Simulation summary

| formula | space group | system | theory | remark | result |
|---|---|---|---|---|---|
| ZrSnSe$_{4}$ | I$\bar{4}$ | - | PBEsol | - | cell volume per atom 30 Å³ per atom |
| GeTiO4 | Cmmm | - | PBEsol | - | theoretical band gap 1.2 eV |
| PbSi$_{3}$C$_{4}$ | P3m1 | +1.5% strain along [11$\bar{2}$0], no Poisson relaxation | GFN1-xTB (tight binding) | - | wavenumber of the lowest-lying optical phonon at the Brillouin zone centre (negative if imaginary) 91.55 cm^-1 |
| LaIr$_{3}$Ge$_{2}$ | P6/mmm | +3% [1$\bar{1}$00] uniaxial strain | r2SCAN | without LO-TO splitting | highest Γ-point phonon frequency 265 cm^-1 |